{"formula": "otherwise H-saturated Si(110) surface", "case": "band of the Si-H stretch of SiH3 bonded to Si (2 modes per cell) at the reacting site after the step Si2H6(g) → Si2H5* + H* (at two bonded surface atoms (bare Ge and bare Ge)), cell area 1.3 nm²", "xc": "rev-vdW-DF2", "remark": "the product may have lower forms", "intensity-weighted centroid of the harmonic frequencies [cm⁻¹]": 2137}
{"formula": "amorphous SiO2 surface with 4.1 OH groups per nm²", "case": "band of the twist of CH2 bonded to two C (one mode per cell) at the reacting site after the step O-H* + Si(nPr)(OMe)3 → O-Si(nPr)(OMe)2* + MeOH, cell area 1.5 nm²", "xc": "r²SCAN+rVV10", "remark": "such values missed their lab check in r2SCAN+rVV10; one small patch, and a learned potential made the glass; the product may have lower forms", "harmonic vibrational frequency [cm⁻¹]": 1338, "harmonic freq. (deuterated, H → D) [cm⁻¹]": 980}